According to PBEsol, RuCoAl2 in P4/mmm (remark: doubtful: it includes the strain energy of another functional's geometry) has a formation energy of -0.6 eV per atom.